Task: estimate the PBEsol result for tetragonal KCdAs [P4/nmm].
Answer: formation energy -0.4 eV per atom

Q: What does SevenNet-0 (machine-learned potential) give for monoclinic Fe₂CoPd₂Ni₃ [C2/m] (+0.8% biaxial strain parallel to (010))?
A: The energy relative to the unstrained cell is 1.540 meV/atom and the mean in-plane stress, positive in tension is 2.517 GPa.